r²SCAN on r²SCAN+rVV10 geometries gives reacted WCl6 (split into Cl5W (on O and Zr) and Cl (on Zr)) on ZrO$_2$($\bar{1}$11) (monoclinic, clean surface) (adsorbed at an areal density of 0.75/nm²) (remark: other products may be lower) a shift of the vacuum level by the adsorbate (relative to the adsorbate-free surface) of 0.38 eV.
r²SCAN on r²SCAN+rVV10 geometries gives reacted NF3 (split into FN (on Ge and Si), F (on Si) and F (on Ge)) on bare Si$_{0.5}$Ge$_{0.5}$(100) in the p(2×2) buckled-dimer reconstruction (adsorbed at an areal density of 0.82/nm²) (remark: one random arrangement of the alloy; other products may be lower) a shift of the vacuum level by the adsorbate (relative to the adsorbate-free surface) of 0.59 eV.
r²SCAN on r²SCAN+rVV10 geometries predicts that intact adsorbed RuCpEt(CO)2 on hydroxylated monoclinic HfO2(-111), with 2.3 terminal OH and 2.3 bridging OH per nm² (coverage 0.76 per nm²) has a shift of the vacuum level by the adsorbate (relative to the adsorbate-free surface) of -0.67 eV.
r²SCAN on r²SCAN+rVV10 geometries predicts that intact adsorbed butanal on hydroxylated α-Al$_2$O$_3$(0001) surface with 15.3 bridging OH groups per nm² (adsorbed at an areal density of 0.73/nm²) has a shift of the vacuum level by the adsorbate (relative to the adsorbate-free surface) of -0.04 eV.